At the ωB97M-V//ωB97X-D3(BJ) level, gaseous VF3 (name: vanadium trifluoride) shows a V 3d share of the orbital emptied by vertical ionization of 79 %, a F 2p share of the orbital emptied by vertical ionization of 17 %, a share of the orbital emptied by vertical ionization that lies outside the free atoms' occupied shells of 4 % and a root-mean-square radius of the orbital emptied by vertical ionization of 1.0 Å.
At the ωB97M-V//ωB97X-D3(BJ) level, gaseous V(NMe2)3 (name: tris(dimethylamido)vanadium) shows a V 3d share of the orbital emptied by vertical ionization of 81 %, a V 4s share of the orbital emptied by vertical ionization of 12 % and a root-mean-square radius of the orbital emptied by vertical ionization of 1.2 Å.